Computed values

Compound & Case & Theory & Remark & Minimum N–N bond length [Å] & N-N bond length (max) [Å] & r(H···A) as hydrogen-bond acceptor from O–H [Å] & Vertical distance above the highest heavy atom of the adsorbate-free surface [Å] \\
\hline
Si(100)-(2×1), with one OH and one H on each dimer, and every OH on the same side of the row & N atom (in a molecule with no bond to the surface; bonded to 2 N; accepting an H bond from O) of intact adsorbed benzotriazole, coverage 0.85 per nm² & r2SCAN+rVV10 & the surface is metastable, as it has a lower form & 1.30 & 1.34 & 2.03 & 1.7 \\